Computed values

vdW-DF predicts that Ir1 O4 Pt1 [Cmmm, no. 65] has an electronic DOS in a window of about ±0.4 eV centered on the Fermi energy of 0.608 states/eV per atom.
HSE06 gives Pb4SnS4Se [R-3m] (-1% biaxial strain in the (0001) plane) a calculated E$_g$ of 0.4 eV.